Simulation summary

Formula & Symmetry & Case & Method & Ground-state partial charge on arsenic from Bader analysis [e] & Change in As Bader charge relative to the perfect crystal [e] \\
\hline
zinc blende GaAs & F-43m, No. 216 & silicon–hydrogen defect pair ($\mathrm{Si_{Ga}}$–$\mathrm{H_{i}}$), charge 0, atom: As with 3 Ga at 2.46 Å and 1 Si at 2.80 Å, 2.8 Å from the defect & r²SCAN & -0.64 & 0.03 \\